First-principles data

compound, symmetry, method, theoretical bandgap [eV]
Sc2SSe2, "C2/m, monoclinic", CAM-B3LYP, 4.20
ordered WS1.5Te0.25Se0.25, "Pm, monoclinic", B1WC, 1.34
Ca2SO, Pmma, DFT (r2SCAN), 1.44
Mn4FeRu3Ni4Sn4, "P-43m, cubic", hybrid DFT (HSE06), 0.00